Simulation summary

At the r2SCAN+rVV10 level, tetramethylethylenediamine adsorbed on bare Cu(111) (adsorbed as the whole molecule, 0.67 per square nanometre) shows a shortest N-Cu bond length between adsorbate and surface of 2.27 angstrom and a largest change in d(C–N) from the free to the adsorbed molecule of 0.026 angstrom.